DFT results

clean a-InGaZnO4 slab, surface Zn atom (bonded to 3 O, and to C of the adsorbate; 1.7 Å below the adsorbate-free surface's top heavy atom) beside intact adsorbed Pt(MeCp)Me3, coverage 0.86 × 10¹⁴ cm⁻² | PBEsol ΔSCF on r2SCAN+rVV10 geometries (remark: its lab check passed, but had no case like this; one small patch, and a learned potential made the glass) | Zn 2p3/2 binding energy shift relative to the substrate peak 0.23 eV
fluorinated wurtzite ZnO(10-10), with 11.9 F per nm², surface Zn atom (bonded to 3 O and F, and to O of the adsorbate; 2.5 Å below the adsorbate-free surface's top heavy atom) beside reacted HCOOH (split into CHO2 (on Zn) and H (on O)), coverage 0.75 × 10¹⁴ cm⁻² | r2SCAN ΔSCF on r2SCAN+rVV10 geometries (remark: its lab check passed, but had no case like this; the surface is metastable, as it has a lower form; other products may be lower) | Zn 2p3/2 binding energy shift relative to the substrate peak 0.50 eV | initial-state contribution to the substrate-referenced zinc 2p3/2 binding-energy shift 0.03 eV | screening component of the substrate-referenced zinc 2p3/2 binding-energy shift 0.47 eV